[rev-vdW-DF2] a parallel bilayer of PtS2 on GaS sliding from AbbA BcA to AbbA CaB stacking, sites lettered from the bottom, anions in capitals, strained to a common lattice (remark: not checked against measurements; sensitive to the choice of valence shells): interlayer binding energy (in AbbA BcA stacking) = 17.73 meV/Å², sliding barrier (out of AbbA BcA stacking) = 19.35 meV per unit cell, sliding barrier per area (out of AbbA BcA stacking) = 1.750 meV/Å², sliding barrier (out of AbbA CaB stacking) = 15.74 meV per unit cell, peak interlayer shear stress (out of AbbA BcA stacking) = 427 MPa
[HSE06 on r2SCAN+rVV10 geometries] 180° domain wall on the (21-30) plane in wurtzite AlP, array of kinks spaced 2.5 cells apart on an IDB*, wall moves as the kinks move, -3% equibiaxial strain in the (0001) plane (remark: not checked against measurements; small changes of the gap are unreliable): theoretical VBM–CBM gap (of a single domain, on the supercell's k-mesh) = 2.54 eV, theoretical VBM–CBM gap (with the walls, on the supercell's k-mesh) = 2.59 eV, VBM shift relative to a single domain = -0.03 eV, CBM shift with respect to the single domain = 0.02 eV
[HISS] hydrogen interstitial (H_i) in amorphous In-Zn oxide with In:Zn = 1:3, N = 153 atoms, sample 7 (remark: a learned potential made the glass; the activation energy is too high, to judge by measurements): long-range migration barrier from the lowest-energy site, charge state +1 = 1.60 eV
[optB88-vdW//rev-vdW-DF2] atomic Br adsorbed on Mo(111) (remark: the same calculation in rev-vdW-DF2 missed its lab check on binding energies): ΔG_ads (harmonic approximation, 200 °C, 10 Pa) = -3.10 eV, ΔG_ads (harmonic approximation, 300 °C, 10 Pa) = -2.90 eV, ΔG_ads (harmonic approximation, 400 °C, 10 Pa) = -2.70 eV
[PBE0-D3(BJ)//ωB97X-D3(BJ)] gas-phase ion-pair formation e⁻ + c-C4HF7 → C4HF6⁺ (SMILES F[C]1C(F)C(F)(F)C1(F)F) + F⁻ + e⁻, parent molecule: heptafluorocyclobutane (remark: not checked against measurements): thermochemical reaction threshold ΔE(0 K) = 11.04 eV
[r2SCAN+rVV10] (100) surface of non-polar orthorhombic (Pbcn) HfO2, with water at a chemical potential of -1.0 eV from a free molecule's energy at 0 K, lowest termination found (remark: this method missed its lab check): surface energy = 1.05 J/m²
[r2SCAN meta-GGA] amorphous In-Zn oxide (In:Zn = 1:5), 10 O atoms (those within 4 Å of the defect) at an O vacancy holding one H (charge -1; as H on metal; the missing O was bonded to 3 In; nearest metals In at 2.1 Å, In at 2.1 Å, In at 2.3 Å, In at 3.5 Å and Zn at 3.5 Å) (remark: not checked against measurements; a learned potential made the glass; it may ionize in a larger cell; metals trap two of the electrons, and in HSE06 such forms are almost never as stable as charge +1; without the cell's charged background, about 0.2 eV higher per unit of positive charge): initial-state contribution to the mean oxygen 1s binding-energy shift from the same atoms in the absence of the defect = -0.08 eV
[B3LYP-D4/C-PCM with no outer waters] [YCl(OH)(H2O)6]⁺(aq), dodecahedral, S = 0: highest harmonic frequency = 3836 1/cm
[rev-vdW-DF2//r2SCAN+rVV10] bare W(110) facet, reaction AlMe2* → AlMe* + Me* (further dissociation; following AlMe3 → AlMe2* + Me*; the grafted Al is bonded to four W of the surface), A = 1.13 nm² per surface cell (remark: not checked against measurements): energy of reaction = -0.37 eV, reaction energy for forming the product at the most favourable site found = -0.77 eV
[r2SCAN on r2SCAN+rVV10 geometries] free-standing ZrO2 slab (parent phase: polar orthorhombic Pca21, orientation: (101), cation layers: 6), [001] polar axis, 1×2 in-plane supercell, 1 extra O²⁻ on the positive surface and 1 missing from the negative surface per 74 Å² (remark: not checked against measurements): specific surface energy (mean of both faces) = 1.72 J/m², E_rel (reference: bulk monoclinic P21/c) = 713.5 meV per cation, bulk energy of the parent phase with respect to monoclinic P21/c bulk = 50.0 meV per cation, E(film with charges on its faces) − E(bare film), per charge pair = -0.887 eV, difference in vacuum energy level, positively poled face minus negatively poled face = 0.28 eV
[PBE0-D3(BJ)//ωB97X-D3(BJ)] gas-phase dissociative attachment (e + NFCl2 → Cl + NFCl⁻, anion made up of weakly associated fragments) (remark: not checked against measurements; a ground state's spin is unsure): thermochemical reaction threshold ΔE(0 K) = -0.17 eV
[transition-state theory on HSE06-D3(BJ)//r2SCAN+rVV10] Si0.5Ge0.5(100) (2×1) reconstruction with one H on each atom of the dimers, etch step (*Ge)2(*SiH)GeH + H2O(g) → (*Ge)2(*SiH)Ge(OH) + H2(g) (H2O replacing H), surface area of 1.22 nm² per cell (remark: r2SCAN+rVV10 missed its lab check on barriers; one random arrangement of the alloy): log10 of the reaction rate per free site (s⁻¹) from the gas at 1 Torr and 25 °C = -23.5, log10 of the reaction rate per free site (s⁻¹) from the gas at 1 Torr and 250 °C = -12.4, log10 of the reaction rate per free site (s⁻¹) from the gas at 1 Torr and 600 °C = -6.3, log10 k_ads→TS (s⁻¹) at 25 °C, adsorbed state as reactant = -17.6, log10 k_ads→TS (s⁻¹) at 250 °C, adsorbed state as reactant = -5.3
[rev-vdW-DF2] the reaction Mo(NH)F5* → Mo(HF)NF4* on Mo/N-terminated β-Mo2N(001) (remark: this method puts whole depositions too far uphill): reaction energy for separately adsorbed reactants and products = 0.68 eV
[PBEsol on HSE06 geometries] diamond cubic silicon, H–Fe defect pair (H_i–Fe_i), charge +2, spin 3/2, about Cs symmetry, nucleus: Si with 4 Si at 2.35 to 2.41 Å and 1 Fe at 2.77 Å, 2.77 Å from the atom with the most spin, mean of 2 alike (remark: the isotropic part lacks core polarization): ²⁹Si isotropic hyperfine coupling constant = -3.44 MHz, b(²⁹Si) (A∥ = a + 2b) = -0.73 MHz
[r2SCAN with semicore states] a-In–Ga–Zn–O with cation ratio In:Ga:Zn = 2:2:1, O atom (bonded to 1 In and 2 Ga at 1.86 to 2.11 Å), sample 5, generated by quenching, no defect introduced (remark: such values missed their lab check; a learned potential made the glass): ¹⁷O QCC (C_Q) = 4.34 MHz
[PBEsol on rescaled r2SCAN geometries] WC (space group P-6m2), free-standing 4.12 nm thick (0001) film, 29 atomic layers, both faces W-terminated (remark: not checked against measurements): E − E_bulk per atom (0 K, μ of excess atoms set to that of metallic W) = 0.114 eV per atom, E_excess/A_nominal at 0 K (surplus atoms vs. metallic W) = 3.63 J/m²
[r2SCAN + spin-orbit coupling + Boltzmann transport with a constant mean free path] cubic LiPt2 (space group Fd-3m), geometry optimized at the r²SCAN level (remark: not checked against measurements): transverse Lorentz-force magnetoresistance Δρ/ρ (mean over three axes, B × MFP = 100 T nm) = 0.90 %, transverse Lorentz-force magnetoresistance Δρ/ρ (mean over three axes, B × MFP = 1000 T nm) = 31 %, relative resistivity change from orbital motion in a longitudinal magnetic field, averaged over three axes at Bℓ = 100 T nm = 0.48 %, relative resistivity change from orbital motion in a longitudinal magnetic field, averaged over three axes at Bℓ = 1000 T nm = 12 %
[r2SCAN+rVV10] amorphous SiO2 (low density), one triplet O2 molecule, static geometry at the minimum-energy site of one simulation cell, centre 3.14 Å from the closest atom of the guest-free glass, closest contact O···O = 3.15 Å (remark: the glass is a bond-switching model; the search can miss sites where the gas takes an electron or reacts): harmonic vibrational frequency of the guest's highest mode with the glass atoms frozen = 1630 1/cm, 2nd largest harmonic wavenumber of the guest species with the host immobilized = 70 1/cm, rigid-host harmonic frequency ω of guest mode 3 (in descending order of frequency) = 70 1/cm, 4th highest harmonic frequency of the guest (host atoms fixed) = 60 1/cm, 5th highest harmonic frequency of the guest (host atoms fixed) = 40 1/cm, 6th highest harmonic frequency of the guest (host atoms fixed) = 30 1/cm
[r2SCAN meta-GGA] amorphous In-Ga-Zn oxide (In:Ga:Zn = 4:1:1), In atom (bonded to 5 O; 3.14 Å from the defect) at interstitial H (charge +1; as a hydroxyl; nearest metals In at 2.7 Å, In at 2.7 Å, In at 2.8 Å, In at 3.0 Å and In at 3.1 Å) (remark: such values missed their lab check, which had only other elements; a learned potential made the glass; the structure isn't a minimum in HSE06; includes a lasting rearrangement of the glass; the sign means little, as η is near 1): QCC C_Q for In-115 = -352 MHz, asymmetry parameter η of the electric field gradient tensor = 0.91
[ωB97X-D3(BJ)] gaseous RhMe(CO)2, name: dicarbonyl(methyl)rhodium: Rh Hirshfeld charge = 0.27 e, methyl ligand charge (Hirshfeld) = -0.19 e, lowest CO ligand charge (Hirshfeld) = -0.05 e, Hirshfeld charge of the most positive CO ligand = -0.04 e
[rev-vdW-DF2] otherwise hydrogen-covered germanium (110) face, band of the antisymmetric deformation of SiH3 bonded to Ge (2 modes per cell) at the reacting site before the step SiH3* → SiH* + H2(g) (at two bonded surface atoms (Ge-SiH3 and Ge-H)), in-plane cell area of 1.4 nm²: ω_harm (intensity-weighted mean) = 901 1/cm
[HSE06 hybrid DFT] an O vacancy with added S near the interface of amorphous SiO2 on amorphous InGaZnO4, 0.8 Å into the amorphous InGaZnO4 from interface 1 (remark: one site in one model; the glass itself may hold the carrier; includes a wider rearrangement of the stack; an unsure charge correction; this method missed its lab check): +4/+2 trap level above the valence band edge of amorphous InGaZnO4 = 1.76 eV
[r2SCAN+rVV10//rev-vdW-DF2] step from cyclo[CCCH2CH2CCCH2CH]* and O* (initial state) to cyclo[CCCH2CH2CCCHCH]* and OH* (final state) on the Ru(0001) facet (remark: the same calculation in rev-vdW-DF2 missed its lab check): activation barrier from reactants adsorbed at infinite separation = 1.73 eV
[r2SCAN-D4//ωB97X-D3(BJ)] gas-phase dissociative electron attachment e⁻ + ZnCl(NEt2) → Zn(NEt2)⁻ + Cl (remark: not checked against measurements): thermochemical reaction threshold ΔE(0 K) = 3.36 eV
[LAK + Landauer transport] hcp Ru(0001) / 3.5 O atoms per nm² / fcc Rh(111) junction, listed bottom to top, strain ≤ 0.3%, close-packed rows parallel (remark: the same calculation in r2SCAN missed its lab check on sharp joins of pure metals; an idealized interface; a lower structure may exist): area-normalized resistance = 0.437 fΩ m², mean probability of electron backscattering into the lower Ru for incidence from that side = 39.2 %, mean electron reflectance for downward incidence from the upper Rh = 52.5 %, Landauer conductance divided by cross-sectional area = 1.050 ×10¹⁵ S/m²
[r2SCAN+rVV10] adsorbed O3 on an unsupported WS2 monolayer, adsorbed without dissociation, 0.72/nm²: q_ads (Bader, net) = -0.12 e, vacuum energy level shift on adsorption = 0.15 eV
[r2SCAN with semicore states] a-In–Ga–Zn–O with cation ratio In:Ga:Zn = 1:1:2, Zn atom (bonded to 4 O at 1.91 to 2.10 Å), sample 1, generated by quenching, no defect introduced (remark: such values missed their lab check; a learned potential made the glass): nuclear quadrupole coupling constant C_Q of ⁶⁷Zn = 24.0 MHz
[PBE0-D3(BJ)//ωB97X-D3(BJ)] gas-phase dissociative attachment (e + B(GeH3)Cl2 → GeH3 + BCl2⁻) (remark: not checked against measurements): thermochemical reaction threshold ΔE(0 K) = 2.21 eV
[transition-state theory on rev-vdW-DF2//r2SCAN+rVV10] bare TiN(100) slab, reaction Ru(EtCp)(dmpd) → Ru(EtCp)* + dmpd* (Ru(EtCp)(dmpd) = (2,4-dimethylpentadienyl)(ethylcyclopentadienyl)ruthenium) at a full inhibitor layer of pyridine (bound by pyridine → C5H4N* + ½ H2; 4.5 per nm²), less one molecule per cell,, 10 Pa gas pressure, 1.78 nm² cell (remark: not checked against measurements; a structure isn't fully relaxed; from a constrained structure, not a true saddle; its electronic state is in doubt; with estimated vibrations): log10 of the first-order rate constant for reaction of the adsorbed species, in s⁻¹, at 250 °C = -56.7
[HSE06 hybrid DFT] InGaZnO4 in the amorphous state, O vacancy (charge +1; the missing O was bonded to 3 In and 1 Ga; nearest metals In at 2.1 Å, In at 2.3 Å, Ga at 2.3 Å, In at 2.5 Å and Ga at 3.4 Å) (remark: not checked against measurements; a learned potential made the glass; it may ionize in a larger cell): E_q − ½(E_(q−1) + E_(q+1)) (> 0: charge state q never stable) = 0.29 eV
[PBEsol on r2SCAN+rVV10 geometries] Sr3Ti2O7 (Ruddlesden-Popper), film with -1% equibiaxial strain in the (001) plane, I4/mmm symmetry, Ruddlesden-Popper prototype cell axes, a ≤ b (remark: not checked against measurements): site-averaged aa component of the Sr Born effective charge tensor = 2.45 e, mean strontium dynamical effective charge along the b axis = 2.45 e, site-averaged BEC of Sr along c = 2.68 e, site-averaged aa component of the Ti Born effective charge tensor = 7.19 e, mean titanium dynamical effective charge along the b axis = 7.19 e, site-averaged BEC of Ti along c = 5.71 e
[r2SCAN with half a core hole] amorphous In-Ga-Zn oxide (In:Ga:Zn = 3:1:1), O atom (neighbours In at 2.01 Å (which has 5 O), In at 2.08 Å (6 O), In at 2.16 Å (5 O); 2.69 Å from the defect) at an O vacancy (charge +2; the missing O was bonded to 2 In and 2 Zn; nearest metals Zn at 2.2 Å, In at 2.4 Å, In at 2.5 Å, Zn at 2.7 Å and Ga at 3.4 Å), 1 eV broadening, energy scale calibrated to ZnO's measured peak (remark: such values missed their lab check; a learned potential made the glass): photon energy at which the O K-edge absorption cross section first reaches 0.25 Mb = 531.09 eV, O K-edge XAS centroid (528–548 eV) = 538.55 eV, position of the 1st of 4 absorption peaks at the O K edge = 533.6 eV, absorption peak position E_peak at the O K edge (peak 2 of 4) = 537.2 eV, position of the 3rd of 4 oxygen K-edge X-ray absorption peaks = 540.0 eV, position of the 4th of 4 absorption peaks at the O K edge = 545.6 eV